Relaxed structures from a DFT study of the reaction NiCl2* → NiCl* + Cl* on Ni-terminated δ-Ni2Si(100) (axes b < a < c) precovered with 5.7 I per nm²

They can include metastable forms and reference structures, such as a clean host or a free molecule. Learned potentials proposed many of the starting structures, and made any amorphous part.

A slab (I6Ni48Si24), relaxed in rev-vdW-DF2 with the first 32 atoms held:
78
Lattice="10.2355 0 0 -0.551 10.2207 0 0 0 22.5" pbc="T T F"
Ni 0.311 1.679 6
Ni 7.85 4.234 6
Ni 5.154 6.789 6
Ni 2.457 9.344 6
Ni 4.737 0.949 6.646
Ni 2.041 3.504 6.646
Ni 9.58 6.059 6.646
Ni 6.883 8.614 6.646
Si 9.008 0.055 6.872
Si 6.311 2.61 6.872
Si 3.615 5.165 6.872
Si 0.918 7.72 6.872
Si 2.542 1.332 7.232
Si -0.155 3.887 7.232
Si 7.384 6.443 7.232
Si 4.687 8.998 7.232
Ni 8.507 2.226 7.459
Ni 5.81 4.782 7.459
Ni 3.114 7.337 7.459
Ni 0.417 9.892 7.459
Ni 6.777 0.401 8.104
Ni 4.081 2.956 8.104
Ni 1.384 5.511 8.104
Ni 8.923 8.067 8.104
Ni 0.762 2.154 8.508
Ni 8.3 4.709 8.508
Ni 5.604 7.264 8.508
Ni 2.907 9.819 8.508
Ni 9.268 0.329 9.154
Ni 6.571 2.884 9.154
Ni 3.874 5.439 9.154
Ni 1.178 7.994 9.154
Si 4.987 1.212 9.336
Si 2.302 3.766 9.325
Si 9.836 6.33 9.302
Si 7.131 8.889 9.325
Si 8.747 2.475 9.764
Si 6.045 5.035 9.763
Si 3.341 7.582 9.77
Si 0.649 10.132 9.77
Ni 2.778 1.576 9.927
Ni 0.097 4.148 9.893
Ni 7.631 6.708 9.894
Ni 4.918 9.246 9.927
Ni 7.175 0.844 10.57
Ni 4.502 3.378 10.57
Ni 1.831 5.948 10.609
Ni 9.335 8.536 10.609
Ni 0.389 1.715 11.025
Ni 7.917 4.304 11.044
Ni 5.186 6.869 11.025
Ni 2.51 9.4 11.007
Ni 9.592 6.072 11.538
Ni 4.724 0.935 11.604
Ni 2.057 3.475 11.577
Ni 6.853 8.629 11.577
Si 8.977 0.032 12.003
Si 6.295 2.593 11.982
Si 3.593 5.133 12.003
Si 0.894 7.695 11.968
Ni 8.502 2.216 12.195
Si -0.167 3.844 12.166
Ni 5.8 4.777 12.195
Si 7.341 6.428 12.166
Si 2.55 1.299 12.274
Ni 3.073 7.303 12.316
Si 4.653 9.005 12.274
Ni 0.386 9.85 12.315
Ni 6.781 0.41 13.035
Ni 4.089 2.961 13.035
Ni 1.284 5.412 13.049
Ni 8.829 7.962 13.049
I 1.501 0.361 14.675
I 3.779 7.904 14.675
I 5.599 1.859 14.838
I 2.605 4.093 14.811
I 9.841 6.335 14.759
I 7.443 9.212 14.811
